Calculated properties

SrLaPt2Ge6 [Amm2]; r2SCAN meta-GGA; electronic density of states near the Fermi level (within about 0.2 eV) 0.310 states/eV per atom; Hill-averaged shear modulus GH 42.79 GPa; Hill-averaged Young's modulus 111.9 GPa; ν (Hill average) 0.308; polycrystalline longitudinal sound velocity 4.243 km s⁻¹; isotropic aggregate VS 2.237 km s⁻¹
LaZn4In [Cmmm]; HSE03 (remark: without LO-TO splitting); highest phonon wavenumber at q = 0 (without LO–TO splitting) 211 1/cm
Ca2NiPtGa [Imm2]; MS-PBEl; average volume per atom 20.6 Å³ per atom
NbRuSi [P-6m2]; HSE06 hybrid DFT; electronic density of states near the Fermi level (within about 0.2 eV) 0.373 states/eV per atom; average Fermi velocity 7.183 10⁵ m/s